Crystal  System  Functional  Remark  Result
free-standing (101) slab of tetragonal (P42/nmc) Hf₀.₅Zr₀.₅O₂ with 5 cation layers  6 H₂O adsorbed on each side of the slab per 45 Å² cell, Hf and Zr on alternating planes, indexed to a 3.6 × 3.6 × 5.2 Å bulk cell  r²SCAN+rVV10  not checked against measurements; some molecules are loosely bound and turn easily; sensitive to the arrangement of H  mean bond length in cation plane 1 from the higher-E_vac surface 2.124 Å; mean bond length in cation plane 2 from the higher-E_vac surface 2.145 Å; mean bond length in cation plane 3 from the higher-E_vac surface 2.145 Å; mean bond length in cation plane 4 from the higher-E_vac surface 2.145 Å; mean bond length in cation plane 5 from the higher-E_vac surface 2.123 Å
free-standing (01-11) film of 6 cation layers cut from hexagonal (P-3m1) La2O3  3.9 × 3.9 × 6.1 Å cell setting, 2×1 lateral supercell, uptake of 3 HCl per 55 Å² of each surface  r²SCAN+rVV10  not checked against measurements; sensitive to the arrangement of H  mean bond length in cation plane 1 from the higher-E_vac surface 2.548 Å; mean bond length in cation plane 2 from the higher-E_vac surface 2.448 Å; mean bond length in cation plane 3 from the higher-E_vac surface 2.450 Å; mean bond length in cation plane 4 from the higher-E_vac surface 2.451 Å; mean bond length in cation plane 5 from the higher-E_vac surface 2.448 Å; mean bond length in cation plane 6 from the higher-E_vac surface 2.549 Å
free-standing cubic (P4̄3m) ZrO₂(111) slab with 5 cation layers  at -6% biaxial strain, bare, held to its symmetry  r²SCAN+rVV10  not checked against measurements; keeps its phase only while its symmetry is held  mean bond length in cation plane 1 from the P+ surface 2.142 Å; mean bond length in cation plane 2 from the P+ surface 2.141 Å; mean bond length in cation plane 3 from the P+ surface 2.143 Å; mean bond length in cation plane 4 from the P+ surface 2.141 Å; mean bond length in cation plane 5 from the P+ surface 2.158 Å
free-standing (100) film of 3 cation layers cut from body-centred tetragonal (P42/mnm) AlN  indexed with a = 5.3 Å, b = 5.3 Å, c = 3.1 Å, no adsorbates  r²SCAN+rVV10  not checked against measurements  layer-averaged bond length for cation layer 1 (layer 1 outermost, both faces averaged) 1.825 Å; layer-averaged bond length for cation layer 2 (layer 1 outermost, both faces averaged) 1.860 Å
free-standing θ-Al₂O₃(010) slab (C2/m) with 10 cation layers  indexed with a = 11.8 Å, b = 2.9 Å, c = 5.6 Å, no adsorbates  r²SCAN+rVV10  not checked against measurements  layer-averaged bond length for cation layer 1 (layer 1 outermost, both faces averaged) 1.763 Å; layer-averaged bond length for cation layer 2 (layer 1 outermost, both faces averaged) 1.810 Å; layer-averaged bond length for cation layer 3 (layer 1 outermost, both faces averaged) 1.848 Å; layer-averaged bond length for cation layer 4 (layer 1 outermost, both faces averaged) 1.850 Å; layer-averaged bond length for cation layer 5 (layer 1 outermost, both faces averaged) 1.850 Å
free-standing rhombohedral (R3) HfO₂(111) slab with 8 cation layers  indexed to lattice parameters 5.1, 5.1 and 5.1 Å, clean slab, sides designated by its bulk-truncated polarization  r²SCAN+rVV10  not checked against measurements; the film left that phase as it relaxed, and what it became depends on the search  mean bond length in cation plane 1 from the P+ surface 2.107 Å; mean bond length in cation plane 2 from the P+ surface 2.115 Å; mean bond length in cation plane 3 from the P+ surface 2.117 Å; mean bond length in cation plane 4 from the P+ surface 2.116 Å; mean bond length in cation plane 5 from the P+ surface 2.116 Å; mean bond length in cation plane 6 from the P+ surface 2.115 Å
free-standing α-Ga₂O₃(011̄2) slab (corundum, R3̄c) with 8 cation layers  orientation given for a 5.0 × 5.0 × 13.4 Å bulk cell, each surface carrying 1 adsorbed HF per 27 Å²  r²SCAN+rVV10  not checked against measurements  layer-averaged bond length for cation layer 1 (layer 1 outermost, both faces averaged) 1.955 Å; layer-averaged bond length for cation layer 2 (layer 1 outermost, both faces averaged) 1.987 Å; layer-averaged bond length for cation layer 3 (layer 1 outermost, both faces averaged) 1.981 Å; layer-averaged bond length for cation layer 4 (layer 1 outermost, both faces averaged) 1.984 Å
unsupported 5-cation-layer slab model of the rutile (P42/mnm) SnO₂ (101) surface  uncovered surfaces  r²SCAN+rVV10  not checked against measurements  layer-averaged bond length for cation layer 1 (layer 1 outermost, both faces averaged) 2.041 Å; layer-averaged bond length for cation layer 2 (layer 1 outermost, both faces averaged) 2.061 Å; layer-averaged bond length for cation layer 3 (layer 1 outermost, both faces averaged) 2.064 Å
(100)-cut slab of B1-MgO (Fm-3m) with 8 cationic layers and vacuum on both sides  clean film held at +2% biaxial lattice strain  r²SCAN+rVV10  not checked against measurements  layer-averaged bond length for cation layer 1 (layer 1 outermost, both faces averaged) 2.117 Å; layer-averaged bond length for cation layer 2 (layer 1 outermost, both faces averaged) 2.116 Å; layer-averaged bond length for cation layer 3 (layer 1 outermost, both faces averaged) 2.111 Å; layer-averaged bond length for cation layer 4 (layer 1 outermost, both faces averaged) 2.111 Å
unsupported 3-cation-layer slab model of the rutile (P42/mnm) TiO₂ (101) surface  uncovered surfaces  r²SCAN+rVV10  not checked against measurements  layer-averaged bond length for cation layer 1 (layer 1 outermost, both faces averaged) 1.884 Å; layer-averaged bond length for cation layer 2 (layer 1 outermost, both faces averaged) 1.947 Å
unsupported w-ZnO(101̄0) film (P6_3mc, 6 cation layers)  clean film held at -2% biaxial lattice strain  r²SCAN+rVV10  not checked against measurements  layer-averaged bond length for cation layer 1 (layer 1 outermost, both faces averaged) 1.917 Å; layer-averaged bond length for cation layer 2 (layer 1 outermost, both faces averaged) 1.960 Å; layer-averaged bond length for cation layer 3 (layer 1 outermost, both faces averaged) 1.960 Å